Computed values

## ZrTiSn (#139)
HSE06 hybrid DFT results
remark: doubtful: it includes the strain energy of another functional's geometry
heat of formation: -0.6 eV atom⁻¹

## IrRh2Pt (P4/mmm)
PET-OMAD-S (machine-learned potential) results
shear modulus (VRH average): 166.6 GPa
Young's modulus E in the Hill approximation: 423.4 GPa
single-crystal elastic constant C11: 570.0 GPa
single-crystal elastic constant C12: 153.6 GPa
single-crystal elastic constant C13: 214.8 GPa
single-crystal elastic constant C33: 470.9 GPa

## SrMg2Rh (Cmcm)
DFT (PBEsol) results
Debye temperature from elastic wave velocities: 280.9 K

## ordered W0.5Mo0.5Se1.5Te0.5 (#187), neutral Se vacancy (site 1 of 3), 48-atom cell
vdW-DF2 results
calculated electronic gap between occupied and empty levels: 0.037 eV